{"compound": "infinite-layer CuSrO2", "space_group": "P4/mmm", "system": "(001) facet, terminated by a half-occupied layer of CuO2, with Sr beneath", "method": "DFT-r2SCAN", "isotropic part of the surface stress tensor (positive for tension) [N/m]": -1.0}
{"compound": "HfSr2GeO6", "space_group": "P4/mmm", "system": "(001) facet, SrO-terminated, with GeO2 beneath, from the bulk band edges", "method": "DFT-r2SCAN", "ionization potential [eV]": 3.98}
{"compound": "Bi2Sr2O5", "space_group": "P21/m", "system": "Sr antisite on the Bi site, Wyck. 2e, frac. coords [0.62, 0.25, 0.04]", "method": "r2SCAN with HSE06 band edges", "ZPL position for electron capture by a center of charge 0 [eV]": 2.22, "Franck–Condon shift for electron capture at charge 0 [eV]": 0.83, "mean energy of the phonons coupled to electron capture by a center of charge 0 [meV]": 35, "lower bound on the HR factor for electron capture at charge 0": 23.7, "classical activation energy for non-radiative electron capture by a centre of charge 0 [eV]": 0.58, "emission maximum assuming radiative electron capture by a center of charge 0 [eV]": 1.39}
{"compound": "PdNa2P2O7", "space_group": "C2/c", "system": "N at the O position, Wyckoff site 4e at 0, 0.53, 0.25, growth conditions giving the lowest defect formation energy", "method": "r2SCAN with HSE06 band edges", "remark": "further charges may be stable", "defect formation energy ΔHD,q (q = 0, EF = EV) [eV]": 3.92, "defect formation energy ΔHD,q (q = -1, EF = EV) [eV]": 5.76}